Q: What does r²SCAN+rVV10 give for Hf(OMe)4 adsorbed on hydroxylated anatase TiO2(001), with 4.7 terminal OH per nm² (coverage 0.78 × 10¹⁴ cm⁻², molecular state) (remark: the real surface's reconstruction is left out)?
A: The net Bader charge of the adsorbate is 0.22 e and the adsorption-induced change in vacuum level, ΔE_vac is -1.03 eV.

Q: What does r²SCAN+rVV10 give for the etch step *RuF3 + *F → RuF4(g) (the Ru is an adatom, and takes F from the terrace) on Ru(0001) bearing 1.0 terrace F per nm² (1.01 nm² supercell) (remark: not checked against measurements; a structure isn't fully relaxed)?
A: The energy change of the surface reaction up to the adsorbed products, without desorption is 0.50 eV and the reaction energy to the adsorbed product in its lowest form found is 0.38 eV.

Task: estimate the PBEsol result for F on O's site in a stack of amorphous SiO2 between Mo(110) electrodes with 1.8 more O per nm² (3.2 Å from the electrode's outer plane at interface 1, in the amorphous SiO2, at a site bonded to 2 Mo + 1 Si, 8.9×10¹³ per cm²) (remark: one site in one model; the defect moves or rebonds away from this site; includes another atom's leaving its site; includes a wider rearrangement of the stack; not checked against measurements).
Answer: formation energy with the electron reservoir at the electrode Fermi level and F2 and O2 molecules as the atomic reservoirs -0.06 eV

Task: estimate the r²SCAN+rVV10 result for h-BN-like AlN with 8.33% Lu substitution on the cation sublattice, layers constrained to be planar (epitaxial constraint: wurtzite-phase (0001), biaxial strain +2%, single quasirandom configuration, Al44Lu4N48) (remark: not checked against measurements).
Answer: total energy relative to the wurtzite-structure film 259.7 meV per formula unit